Simulation summary

HSE06 predicts that rhombohedral Ta₂Ti₂HfN₅ (R3̄m) has a formation energy per atom of -1.45 eV per atom.
MACE-MPA-0 (machine-learned potential) gives tetragonal Ni₉Co₂Rh (P4/mmm) a formation energy per atom of 0.02 eV per atom.
HSE06 gives rhombohedral Cu₃K₂RbAs₂ (R3̄m) a formation energy per atom of -0.41 eV per atom.
r2SCAN gives MgMn2PbO6 (R3) a formation energy per atom of -1.97 eV per atom.
r2SCAN predicts that cubic InCuPdZr (P4̄3m) has a formation energy per atom of -0.53 eV per atom.
PET-OMat-S (machine-learned potential) gives rhombohedral Ga₂NiPt₄La (R3̄m) a formation energy per atom of -0.69 eV per atom.
RPA@r2SCAN gives rhombohedral MoZnH₆ (R3̄m) a formation energy per atom of 0.54 eV per atom.
PBEsol gives cubic InIr₇ (Fm3̄m) a formation energy per atom of 0.05 eV per atom.
HSE06 predicts that hexagonal Zn₄In₆Sr (P6̄m2) has a formation energy per atom of -0.09 eV per atom.
PET-OMat-S (machine-learned potential) predicts that CaPb2Te2Se (Immm) has a formation energy per atom of -0.87 eV per atom.
r2SCAN gives ScGa2AlN4 (Pmm2) a formation energy per atom of -1.16 eV per atom.
SevenNet-0 (machine-learned potential) predicts that monoclinic Ga₄As₃F₃ (Cm) has a formation energy per atom of -1.08 eV per atom.
PBEsol gives tetragonal Ir₂CeP₂ (I4/mmm) a formation energy per atom of -0.93 eV per atom.
r2SCAN gives trigonal SnPb₅S₅Te (P3m1) a formation energy per atom of -0.54 eV per atom.
rVV10 predicts that triclinic C₆H₁₄N₄O₄Se₂ (P1̄) has a formation energy per atom of -0.40 eV per atom.
vdW-DF2 predicts that BaBiCuS2Se (Cmcm) (remark: doubtful: it includes the strain energy of another functional's geometry) has a formation energy per atom of -0.97 eV per atom.